wurtzite AlN with 12.5% Li and 25% Hf on the cation sublattice, zero stress, one Al30Hf12Li6N48 special quasirandom structure (SQS) / r2SCAN+rVV10 / mean Bader charge of Al 2.50 e
layered hexagonal (held flat) AlN with Mg on 8.33% of the cation sites and Ti on 8.33% of the cation sites, clamped to the wurtzite phase's (0001) plane at -1% biaxial strain, one quasi-random Al40Mg4Ti4N48 cell / r2SCAN+rVV10 / mean Bader charge of Al 2.52 e / mean Bader charge of Mg 1.69 e / mean Bader charge of Ti 2.04 e / mean Bader charge of N -2.42 e
tetragonal (P42/nmc) HfO2 with Al on 9.38% of the cation sites and V on 9.38% of the cation sites, stress-free, one quasi-random Hf26Al3V3O64 cell / r2SCAN+rVV10 (remark: the tetragonal cell is distorted, and is tetragonal only on average) / mean Bader charge of Al 2.59 e / mean Bader charge of Hf 2.73 e / mean Bader charge of V 2.36 e / mean Bader charge of O -1.34 e
zinc-blende-type AlN alloyed with Mg and W at cation fractions of 37.5% and 12.5%, respectively, zero stress, one Al24Mg18W6N48 special quasirandom structure (SQS) / r2SCAN+rVV10 / mean Bader charge of Al 2.48 e / mean Bader charge of Mg 1.69 e / mean Bader charge of W 2.44 e / mean Bader charge of N -2.18 e
aluminum-doped Hf0.5Zr0.5O2 in the polar Pca2_1 phase, Al on 12.5% of cation sites with compensating V_O on 3.12% of O sites, lattice-matched to the polar phase's (001) plane under 0% biaxial strain, own minimum-energy orientation, cation disorder from a single Hf14Zr14Al4O62 SQS / r2SCAN+rVV10 (remark: the best-oriented polar phase is strongly distorted) / mean Bader charge of Al 2.59 e / mean Bader charge of Hf 2.72 e / mean Bader charge of Zr 2.68 e / mean Bader charge of O -1.39 e
Zn+Hf co-substituted rocksalt Al0.75Sc0.25N (cation-site fractions: 2.08% Zn, 2.08% Hf), zero stress, one Al34Sc12HfZnN48 special quasirandom structure (SQS) / r2SCAN+rVV10 / mean Bader charge of Al 2.53 e / mean Bader charge of Sc 1.90 e / mean Bader charge of Zn 1.17 e / mean Bader charge of Hf 2.42 e / mean Bader charge of N -2.34 e